hydrogen interstitial defect in a-In-Si-O, In/Si = 14/1, 152-atom sample no. 2 by HISS (remark: a learned potential made the glass; the activation energy is too high, to judge by measurements on In-Ga-Zn oxides) -> long-range E_m from the lowest-energy site in the +1 charge state 1.33 eV